DFT results

Calculations on the 10 O atoms (those within 4 Å of the defect) at an O vacancy holding one H (charge -1; as H on metal; the missing O was bonded to 1 In, 1 Ga and 1 Zn; nearest metals Ga at 1.7 Å, Zn at 1.9 Å, Zn at 2.9 Å, In at 3.2 Å and In at 3.6 Å) in amorphous InGaZnO4 of low density (5.24 g/cm³) with DFT-r2SCAN (remark: not checked against measurements; a learned potential made the glass; it may ionize in a larger cell; metals trap two of the electrons, and in HSE06 such forms are almost never as stable as charge +1; without the cell's charged background, about 0.2 eV higher per unit of positive charge) yield a mean O 1s binding energy shift in the initial-state approximation, relative to the same atoms without the defect of -0.12 eV.